At the PBEsol on r2SCAN+rVV10 geometries level, perovskite CaTiO3 with 1 Al for Ti and 1 interstitial H in 8 formula units (lowest arrangement found, stress-free, space group P1, pseudocubic axes a ≤ b ≤ c) (remark: not checked against measurements) shows an average a-axis dynamical effective charge of hydrogen of 0.86 e, a mean hydrogen dynamical effective charge along the b axis of 0.35 e and an average c-axis Born charge of hydrogen of 0.80 e.
According to PBEsol on r2SCAN+rVV10 geometries, a perovskite (SrHfO3)_8 cell with 1 H inserted interstitially and Al occupying 1 of the Hf positions (lowest arrangement found, stress-free, space group P1, pseudocubic axes a ≤ b ≤ c) (remark: not checked against measurements) has an average a-axis dynamical effective charge of hydrogen of 1.27 e, a mean hydrogen dynamical effective charge along the b axis of 0.33 e and an average c-axis Born charge of hydrogen of 0.30 e.
According to PBEsol on r2SCAN+rVV10 geometries, anatase TiO2 with 4 interstitial H and 1 Ti vacancy in 16 formula units (lowest arrangement found, stress-free, space group P-4, the ideal anatase cell's axes a ≤ b) (remark: not checked against measurements) has an average a-axis dynamical effective charge of hydrogen of 0.92 e, a mean hydrogen dynamical effective charge along the b axis of 0.92 e and an average c-axis Born charge of hydrogen of 0.55 e.